Relaxed structures from a DFT study of these cases:
- a layer of atomic H on the Si-terminated ZrSi2(021) surface; axes c < a < b, 9.8 H atoms/nm²
- subsurface interstitial H under the Si-terminated ZrSi2(021) surface; axes c < a < b
- inward diffusion of H at the Si-terminated ZrSi2(021) surface; axes c < a < b
- outward diffusion of H at the Si-terminated ZrSi2(021) surface; axes c < a < b
- the transition state for diffusion of H into the Si-terminated ZrSi2(021) surface; axes c < a < b

They can include metastable forms, forms that only their symmetry keeps from distorting, and reference structures, such as a clean host or a free molecule. Many lattices were held, and may come from another functional. Learned potentials proposed many of the starting structures, and made any amorphous part.

A slab (6 H, 32 Si and 16 Zr atoms), relaxed in rev-vdW-DF2 with the first 16 atoms held:
54
Lattice="8.4584 0 0 -1.6152 7.2137 0 0 0 25.7" pbc="T T F"
Si 7.926 1.775 5.5
Si 7.119 5.381 5.5
Si 4.59 1.028 5.852
Si 3.782 4.634 5.852
Zr 1.922 0.43 6.544
Zr 1.115 4.037 6.544
Zr 6.049 3.248 6.8
Zr 5.241 6.855 6.8
Si 3.381 2.651 7.493
Si 2.574 6.258 7.493
Si 0.045 1.904 7.844
Si -0.763 5.511 7.844
Si 6.331 1.417 8.789
Si 5.524 5.024 8.789
Si 2.995 0.67 9.141
Si 2.187 4.277 9.141
Zr 0.323 0.073 9.852
Zr -0.485 3.681 9.851
Zr 4.461 2.892 10.143
Zr 3.65 6.504 10.145
Si 1.798 2.299 10.783
Si 0.989 5.908 10.781
Si 6.889 1.549 11.135
Si 6.075 5.153 11.135
Si 4.747 1.064 12.137
Si 3.93 4.661 12.117
Si 1.402 0.311 12.434
Si 0.593 3.905 12.418
Zr 6.375 3.321 13.139
Zr 5.551 6.942 13.133
Zr 2.864 2.536 13.418
Zr 2.057 6.13 13.409
Si -0.675 5.572 14.012
Si 0.211 1.953 14.069
Si 5.342 1.199 14.505
Si 4.517 4.803 14.476
H 0.98 5.065 14.808
Si 3.208 0.689 15.458
Si 2.439 4.251 15.5
Si 7.466 3.496 15.731
Si 6.667 7.126 15.721
Zr 4.771 2.943 16.512
Zr 3.944 6.517 16.528
Zr 1.27 2.132 16.641
Zr 0.448 5.754 16.587
Si 7.008 1.592 17.242
Si 6.209 5.19 17.242
Si 2.595 4.37 17.841
H 2.028 0.4 17.906
Si 3.643 0.786 17.883
H 6.022 2.665 18.118
H 5.239 6.264 18.109
H -0.284 1.779 18.281
H -1.069 5.314 18.27
